First-principles data

Crystal  Space group  Case  Theory  Remark  Result
amorphous InGaZnO$_{4}$ generated with a cooling rate of 270 K/ps  -  O atom (neighbours Ga at 1.84 Å (which has 4 O), Ga at 1.91 Å (5 O), Zn at 2.02 Å (5 O)), quenched sample no. 5, free of defects  HSE06 ΔSCF on r2SCAN geometries  not checked against measurements; a learned potential made the glass  O 1s chemical shift in binding energy, referenced to the average of all O sites in the defect-free film -0.44 eV
antipolar orthorhombic Pbca Hf$_{0.25}$Zr$_{0.75}$O$_{2}$ with an uncompensated oxygen-vacancy concentration of 3.12% of O sites  -  0 GPa, Zr$_{24}$Hf$_{8}$O$_{62}$ quasirandom supercell, single configuration  HSE06 on r2SCAN+rVV10 geometries  not checked against measurements  ΔE$_{HOMO}$ relative to the polar Pca2_1 phase, aligned at the anions -0.07 eV; CBM position referenced to the CBM of the polar Pca21 phase, using anion alignment -0.02 eV
amorphous InZnO_x (In/Zn = 1/1)  -  In atom (neighbours O at 2.11, 2.16, 2.16, 2.22, 2.26 and 2.28 Å; nearest metal Zn at 2.97 Å; 5.42 Å from the defect) at an O vacancy (charge +1; the missing O was bonded to 1 In and 2 Zn; nearest metals Zn at 1.7 Å, Zn at 2.0 Å, In at 2.4 Å, In at 3.4 Å and Zn at 3.6 Å)  r²SCAN  a learned potential made the glass; the structure isn't a minimum in HSE06; it may ionize in a larger cell; this form is never the stable one in HSE06  s contribution to the local spin moment in the PAW sphere 0.002 electrons; p-orbital spin population in the atom's PAW sphere 0.001 electrons; d-orbital spin population in the atom's PAW sphere 0.000 electrons
an isolated pair of neutral P and In atoms  -  lowest electronic state found, relative to the separate atoms  scalar-relativistic MP2  not checked against measurements  interatomic potential at 0.25 Å 7881.8 eV; interatomic potential at 0.3 Å 5252.3 eV; interatomic potential at 0.35 Å 3644.8 eV; interatomic potential at 0.4 Å 2558.7 eV; interatomic potential at 0.45 Å 1840.8 eV; interatomic potential at 0.5 Å 1360.1 eV
isolated neutral Re–Bi diatomic system  -  lowest electronic state found, relative to the separated-atom limit  scalar-relativistic MP2  not checked against measurements  interatomic potential at 1 Å 370.7 eV; interatomic potential at 1.1 Å 239.5 eV
5L-MoS$_{2}$ in the AbA/BaB/AbA/BaB/AbA configuration  -  stacking written from the bottom layer up, anion sites capitalized  DFT-LDA  not checked against measurements  vacuum-aligned VBM (upper-side vacuum) -5.455 eV; conduction band minimum relative to the top vacuum level -4.645 eV
amorphous HfO$_{2}$ bearing 6.7 OH per nm², with adsorbed HCHO  -  coverage 0.84 per nm², reacted: CH3O2 (with OH from the surface, on Hf)  HSE06-D3//r2SCAN+rVV10  not checked against measurements; one small patch, and a learned potential made the glass; other products may be lower  energy of reactive adsorption from the gas phase, negative for exothermic adsorption -1.16 eV
TiN  Fm$\bar{3}$m  O at a vacancy trap on the N sublattice, N vacancy creation plus O insertion beside 6 Ti, chemical potentials set by O$_{2}$ gas and pure nitrogen  PBEsol on rescaled r2SCAN geometries  not checked against measurements  heat of solution without zero-point correction -1.52 eV; energy of dissolution (r2SCAN ZPVE included) -1.50 eV
gas-phase dissociative ionization e⁻ + Nb(NtBu)H2 → NbH2⁺ (rearranged) + NtBu + 2 e⁻  -  -  PBE0-D3(BJ)//ωB97X-D3(BJ)  not checked against measurements  minimum energy thermochemically required for the reaction at 0 K 12.55 eV
Al3Zr  I4/mmm  randomly placed Zr atoms on Al sites, D023 structure, 2.9 per 100 lattice sites, or 4% of the Al sites  GGA-PBEsol  -  typical nearest-neighbor distance d(Zr–Zr) 3.96 Å; typical separation of Zr from its nearest Al neighbour 2.83 Å; typical nearest-neighbor distance d(Al–Al) 2.83 Å
aqueous cleavage of the Si-F bond of Si(SiH3)3-F (a cluster model of silicon after a halogen's etch) by HO2⁻ (keeping its O-O bond)  -  3 additional explicit water molecules, 1 M etchant, associative pathway, not the lowest path found  DLPNO-CCSD(T)/CBS//B3LYP-D4 plus ωB97M-V/SMD solvation  this method missed its lab check; rough, as a constrained structure stands in for a saddle  overall free-energy barrier ΔG‡ (25 °C, largest climb from the reactants or any earlier minimum) 48.0 kJ/mol
the reaction CH3C(O)NCH* → CH3C(O)NC* + H* on Ru(0001)  -  -  harmonic transition-state theory on r2SCAN+rVV10//rev-vdW-DF2  the same calculation in rev-vdW-DF2 missed its lab check on barriers  base-10 logarithm of the forward reaction rate constant in s⁻¹ at 200 °C 9.0; base-10 logarithm of the forward reaction rate constant in s⁻¹ at 300 °C 9.8; base-10 logarithm of the forward reaction rate constant in s⁻¹ at 400 °C 10.4; log10 of the backward rate constant in site⁻¹ s⁻¹ at 300 °C and unit coverages 5.3
Si(110), with one H on each top Si atom  -  etch step (*Si)(*SiH)2SiF + HF(g) → (*Si)(*SiH)SiF2 + *SiH2 (HF breaking the Si-Si chain bond), 1.25 nm² cell  HSE06-D3(BJ)//r2SCAN+rVV10 with a ωB97M-V cluster correction  r2SCAN+rVV10 missed its lab check on barriers  barrier height ΔE‡ above the adsorbed pre-reaction complex 2.07 eV; saddle-point energy relative to the separated-reactant asymptote 1.80 eV; reverse activation barrier 2.23 eV
hydroxylated (101) surface of α-cristobalite SiO$_{2}$, 4.9 OH nm⁻², all single silanols  -  reaction W(CO)6 → W(CO)5* + CO (neutral ligand's displacement), 1.63 nm² supercell  RPBE//r2SCAN+rVV10  not checked against measurements  adsorption energy of the reactant before it reacts (negative values mean binding) 0.30 eV; reaction energy from separated reactants to separated products 1.23 eV; ΔE$_{rxn}$ from the separated reactants to the adsorbed products, prior to desorption 1.29 eV; desorption energy E$_{des}$ (gaseous product) -0.05 eV
threefold-coordinated Ga atom with one dangling bond and three N neighbours, near the interface between SiO$_{2}$ and the polar faces of GaN  -  0.7 Å into the GaN from interface 1, the Ga face, (0001), of GaN against SiO2, total charge 0, reaction: Ga• + NH3 → Ga-NH2 + H  HSE06 + transition-state theory with a kT/h prefactor  one path at one site in one model; the dangling bond's spin starts on another atom; the released atom ends up bonded, not free; not checked against measurements  log10(k$_{forward}$ [s⁻¹]), ZPE included, at 125 °C -2.5; log10(k$_{forward}$ [s⁻¹]), ZPE included, at 400 °C 4.1
free-standing (0001) film of 5 cation layers cut from layered hexagonal (P63/mmc) GaN  -  pristine surface, indexed using lattice parameters 3.3, 3.3 and 4.7 Å  HSE06 on r2SCAN+rVV10 geometries  not checked against measurements; the k-mesh can miss a band edge  bulk-referenced electron affinity (average of the two surfaces) 2.62 eV
4H-SiC  P63mc  Ni on Si's site, 4H polytype, charge 0, spin 1, on the hexagonal site of Si, about Cs symmetry, nucleus: Ni with 4 C at 1.95 to 1.97 Å, part of the defect and with the most spin  r2SCAN on HSE06 geometries  -  Voronoi atomic spin population ρ 1.094 electrons
gas-phase reaction Al(N(CH3)2)2(CH3O) → AlH(N(CH3)2)(CH3O) + CH3NCH2  -  -  PBE0-D3(BJ)  not checked against measurements  enthalpy of reaction at 298 K 171.0 kJ/mol; reaction entropy change, ΔS$_{r}$, at 298 K and 1 bar 168 J/(mol K)
pristine anatase TiO$_{2}$(101)  -  etch step Cl2(g) → Cl (on 1 O) + Cl (on 1 Ti) (Cl2 breaking its Cl-Cl bond), 1.16 nm² supercell  RPBE//r2SCAN+rVV10  not checked against measurements  barrier height measured from the adsorbed state 1.10 eV; saddle-point energy relative to the separated reactants 1.24 eV; reverse activation barrier, E$_{a}$,rev 0.55 eV; overall barrier (largest rise from any state to a later one) 1.24 eV
W  Im$\bar{3}$m  Cl interstitial, Cl at its preferred site, with 4 W in its coordination shell  r²SCAN  -  ħω_min of the three Cl normal modes (frozen host) 42 meV; second-lowest of the three local vibrational mode energies of Cl (host atoms fixed) 66 meV; highest vibrational mode energy ħω of Cl (host atoms fixed) 66 meV
zinc-blende InAs  -  Ti interstitial  DD-RSH-CAM  this charge state isn't settled  minimum Ti–As interatomic distance in charge state +3 2.56 Å; minimum Ti–As interatomic distance in charge state +2 2.60 Å
single Au atom adsorbed at an A-type, square-microfaceted step of Al(111)  -  -  r2SCAN+rVV10  -  shortest distance to an Al atom at the bottom of the step 2.52 Å; unsigned Hirshfeld atomic spin moment at the foot of the step 0.00 μ_B
the aqueous cleavage of the Si-O bond of Si(NH2)2(OH)-OSiH3 (a cluster model of silicon oxynitride) by H3PO4  -  3 further explicit waters, etchant at 1 mol/L, associative path  PBE0-D3(BJ)/SMD//B3LYP-D4  this method missed its lab check  relative Gibbs energy of the pre-reactive complex (25 °C, separated reactants as zero) -20.2 kJ/mol; ΔG‡(TS1) relative to separated reactants (Si–O formation + 3 H transfers, 25 °C) 0.1 kJ/mol; Gibbs energy change from the separated reactants to the first intermediate (adduct) at 25 °C -35.5 kJ/mol; Gibbs free energy of TS2 (2 H transfers) relative to the separated reactants at 25 °C -25.5 kJ/mol; Gibbs free energy of the second intermediate (adduct) relative to the separated reactants at 25 °C -63.6 kJ/mol; ΔG‡ for Si-O bond formation via TS3 measured from the separated reactants at 25 °C -30.2 kJ/mol
hydrogen adatom on free-standing single-layer 1T-SnSe$_{2}$  -  -  r2SCAN+rVV10 with spin–orbit coupling  a shallow level, mostly set by the cell's size; depends on the cell's size; such values missed their lab check  ε(+/0) − E$_{v}$ 0.75 eV; E$_{c}$ − ε(+/0) 0.33 eV; ε(+1/0) vs. vacuum -5.55 eV
amorphous Al2O3  -  reaction Al-O + CH3OH → Al-OCH3 + H-O of one molecule with one Al-O bond, at one 2.08 Å bond picked for a low transition state, with the attacked Al bonded to 5 O, and the leaving O to 3 Al at angles of 88° and 125° to the bond  r2SCAN+rVV10  this method missed its lab check on reaction energies; a learned potential made the glass; other bonds change too; the search is unsure in glasses with a metal; the attacked bond doesn't fully break  ΔG$_{r}$ (T = 25 °C, p$_{i}$ = 1 bar for every gas) 1.29 eV; ΔG$_{r}$ (T = 400 °C, p$_{i}$ = 1 bar for every gas) 2.06 eV; ΔG$_{r}$ (T = 900 °C, p$_{i}$ = 1 bar for every gas) 3.04 eV
dissociative attachment process e + SiHCl$_{2}$ → H⁻ + SiCl$_{2}$ in the gas phase  -  -  B2GP-PLYP-D3(BJ)//ωB97X-D3(BJ)  not checked against measurements  minimum energy thermochemically required for the reaction at 0 K 1.48 eV
Mo  Im$\bar{3}$m  bound vacancy–carbon pair, equilibrium vacancies, 1 bar CH$_{4}$ + 1 bar H$_{2}$, compound formation excluded  r2SCAN+rVV10 on rescaled r2SCAN geometries  not checked against measurements  log₁₀ solubility of C (C/host atomic ratio) at 100 °C -44.9; log₁₀ solubility of C (C/host atomic ratio) at 400 °C -22.2; log₁₀ solubility of C (C/host atomic ratio) at 800 °C -11.4
interstitial hydrogen near the interface between Si$_{4}$O$_{5}$N$_{2}$ and Si(001)  -  0.9 Å into the Si from interface 1, bonded to 1 N at charge +1, bonded to 1 Si at charge -1, Fermi level at the VBM of Si, against H2 molecules  HISS  one site in one model; a lower state of another sort isn't counted; not checked against measurements  E$_{form}$(q = 0) 1.57 eV
rutile SnO2  P42/mnm  F on O's site, charge +1, no free-carrier scattering, 1e20 defects/cm³, averaged over directions  r2SCAN + T-matrix and Boltzmann transport  this method missed its lab check on dopants that give free carriers; the defect's scattering is probably a little low  lattice thermal conductivity κ$_{L}$ at 300 K for a boundary mean free path of 20 nm 11.3 W/m·K; lattice thermal conductivity κ$_{L}$ at 300 K for a boundary mean free path of 100 nm 21.7 W/m·K; lattice thermal conductivity κ$_{L}$ at 300 K for a boundary mean free path of 1000 nm 34.3 W/m·K
Ge(111)–GeO$_{2}$ interface  -  model's 2 Ge atoms bonded to three Ge and one H in the Ge in a stack  PBEsol on HSE06 geometries  atoms' shifts narrowly missed their lab check; one small model of the interface  avg. initial-state Ge 2p CLS vs. mean BE of interior Ge -0.25 eV; lowest initial-state Ge 2p BE shift with respect to the average line position in the Ge interior -0.30 eV; Ge 2p ΔBE_max (initial state, vs. Ge-interior mean) -0.20 eV
the reaction CH2C(CH2)N* → CH2C(CH)N* + H* on Si-terminated TaSi2(10-12)  -  -  rev-vdW-DF2  the surface itself rearranges  d(C–H) at the transition state for the bond being cleaved 1.83 Å; magnitude of the TS imaginary frequency with the slab atoms held fixed 695 cm-1; Q$_{ads}$^TS (Bader, net) -2.48 e; zero-point energy contribution to the forward activation barrier -0.18 eV
breakdown of CHC already adsorbed on Al/Co-terminated CoAl(110) into CH* and adsorbed C  -  -  optB88-vdW//rev-vdW-DF2  not checked against measurements  ΔE$_{r}$ (each adsorbed species calculated separately) 0.17 eV